CrNbVO6 (space group P42nm), double counting: following, kelvin: 600; PBEsol+DMFT at 600 K; magnetic-ion contribution to the states at the poorer edge of that gap 77 %
KNi₂Sb₂ (potassium nickel antimonide) (space group I4/mmm, #139); r2SCAN+rVV10; magnetic moment 0.00 μB/atom
BaNi₂F₆ (barium nickel fluoride) (space group Fm-3m, #225); DFT (PBE); theoretical electronic band gap 1.55 eV
Tl₂Zn₃Se₄ (thallium zinc selenide) (space group Ibam, #72); DFT (r2SCAN); theoretical electronic band gap 1.52 eV
TlBrF2 (space group C2/m); optB86b-vdW; magnetic moment 0.00 μB/atom
Mg₄MnO₅ (magnesium manganese oxide) (space group C2/m, #12), double counting: following, kelvin: 600; PBEsol+DMFT at 600 K; magnetic-ion share of the DMFT DOS at the gap edge where that share is smaller (0 if gapless or if a wide band sets the gap) 0.0 %; average long-lived magnetic moment of the Mn atoms from DMFT 4.8 μB
NbPtB (niobium platinum boride) (space group Cmcm, #63); DFT (r2SCAN); magnetic moment 0.00 μB/atom
MnTaO₄ (manganese tantalum oxide) (space group I4₁md, #109); hybrid DFT (HSE06); Eg^HSE06 2.66 eV
TlZnVO₄ (thallium zinc vanadium oxide) (space group Cc, #9); DFT (r2SCAN); magnetic moment 0.00 μB/atom
intermetallic NaCuZn (space group Imma, #74); the learned potential PET-MAD, at its own relaxed structure and not DFT's; V_atom (MLIP) 16.25 Å^3/atom; E_f (MLIP) -0.003 eV per atom; ΔE above competing phases (ML potential) 79 meV/atom
Cl2 N1 Nb1 (space group P2₁/m, #11); hybrid DFT (HSE06); theoretical electronic band gap 3.03 eV
Cl1 Lu1 O1 (space group R-3m, #166); DFT (r2SCAN); ρ 6.60 g/cm3; E_hull (compound itself excluded from the hull) -97 meV/atom; cohesive energy 6.17 eV per atom
Y₃Ni₃Bi₂Sb (yttrium nickel bismuth antimonide) (space group P3m1, #156); DFT (r2SCAN); E_form -0.83 eV per atom
perovskite LiEuH₃; DFT (PBE); E_form -0.52 eV per atom
NaSrP (sodium strontium phosphide) (space group P-62m, #189); DFT (PBE); cell volume per atom 25.6 Å^3/atom
BeSiC (space group Cmcm); DFT (r2SCAN); ρ 2.71 g/cm3; E_hull (compound itself excluded from the hull) 284 meV/atom; cohesive energy 5.32 eV per atom; N(EF) 0.05 per eV per atom
BaSiN2 (space group I222); hybrid DFT (HSE06); E_form -1.07 eV per atom
Ba5La3As6 (space group R3); DFT (r2SCAN); magnetic moment 0.03 μB/atom
In₂TiBr₆ (indium titanium bromide) (space group Fm-3m, #225); hybrid DFT (HSE06); theoretical electronic band gap 2.05 eV
KPdCrF6 (space group R3); DFT (r2SCAN); ρ 3.86 g/cm3; E_hull (compound itself excluded from the hull) 29 meV/atom; cohesive energy 4.06 eV per atom
monoclinic FePO4 (space group P21/c); r2SCAN+U; shear modulus G 30 GPa; Young's modulus (Y) 78 GPa
RbNaCd2Bi2 (space group Amm2); DFT (r2SCAN); magnetic moment 0.00 μB/atom
Ni₉O₁₀ (nickel oxide) (space group P-1, #2); r2SCAN+U; ρ 6.40 g/cm3
CuZnTi2O6 (space group Pc); r2SCAN+U; E_form -2.43 eV per atom
intermetallic ScCuPb (space group Pnma, #62); DFT (r2SCAN); shear modulus G 35 GPa; Young's modulus (Y) 93 GPa
intermetallic CaMnAl (space group Imma, #74); DFT (r2SCAN); cell volume per atom 21.2 Å^3/atom
Cs₂AgLuCl₆ (cesium silver lutetium chloride) (space group Fm-3m, #225); DFT (r2SCAN); bulk modulus B0 29 GPa
RbMnF₄ (rubidium manganese fluoride) (space group P2₁/c, #14); r2SCAN+U; cell volume per atom 15.5 Å^3/atom
YAl₂As (yttrium aluminum arsenide) (space group P4/mmm, #123); DFT (r2SCAN); ρ 4.50 g/cm3; cohesive energy 4.24 eV per atom; N(EF) 0.411 per eV per atom
Sr₂HfZrO₆ (strontium hafnium zirconium oxide) (space group P2₁/c, #14); hybrid DFT (HSE06); cell volume per atom 13.7 Å^3/atom
CuFe2Ge2N5 (space group C2); DFT (r2SCAN); E_form -0.08 eV per atom
Cu₂CdO₄ (copper cadmium oxide) (space group P2/c, #13); hybrid DFT (HSE06); theoretical smallest direct band-gap energy Eg,dir 2.09 eV